Calculated properties

Within ωB97X-D3(BJ), the gas-phase reaction NH3 + SiCl(OSiH3)3 → HCl + Si(NH2)(OSiH3)3 (second reactant: a molecular model of a chloride; surface modeled: silica) is found to have a H–Cl internuclear separation for the new bond in the first-listed product of 1.28 Å, a H–Cl Mayer bond order in the first product (new bond) of 0.99, a d(Si–N) of the new bond in the second product of 1.70 Å, a Mayer bond order of the new Si-N bond in the second product of 1.31 and a partial atomic charge (Hirshfeld) of the reaction-center Si in product 2 of 0.58 e.
a Si dangling bond (backed by two O and one Si) with added Cl near the interface of SiO2 on Si0.75Ge0.25(110) strained to Si (1.4 Å into the amorphous SiO2 from interface 1) was studied in r2SCAN (remark: one site in one model; the site was built around H, so may be tight; a lower structure may be missing; not checked against measurements), where its passivation energy ΔE_pass w.r.t. molecular Cl2 at E_F − E_VBM = E_g/2 in Si0.75Ge0.25 (< 0 if exothermic) equals -2.91 eV and its passivation reaction energy (negative if exothermic) from HCl, releasing 1/2 H2 (Fermi level at mid-gap of Si0.75Ge0.25) equals -1.94 eV.
An O atom (bonded to 2 Ga; 1.97 Å from the defect) at interstitial H (charge +1; as a hydroxyl; nearest metals Ga at 2.4 Å, Ga at 2.5 Å, Ga at 2.8 Å, Ga at 3.3 Å and Ga at 3.3 Å) in Ga2O3 (amorphous) was studied in r2SCAN (remark: not checked against measurements; a learned potential made the glass; includes a lasting rearrangement of the glass; without the cell's charged background, about 0.2 eV higher per unit of positive charge; with the core hole its sign may differ), where its initial-state O 1s binding energy relative to the average for oxygen in the defect-free film equals -0.28 eV and its O 1s binding energy shift in the initial-state approximation, relative to the same atom without the defect equals 0.36 eV.
Within LDA, polar o-ZrO2 co-doped on the cation sublattice with Sc (6.25%) and Ta (6.25%) (stress-free, one quasi-random Zr28Sc2Ta2O64 cell, single domain, axis 1 the long one and 3 along the polarization as counted from fluorite) (remark: not checked against measurements) is found to have an elastic constant C44 of 86 GPa, an elastic constant C55 of 93 GPa and an elastic constant C66 of 130 GPa.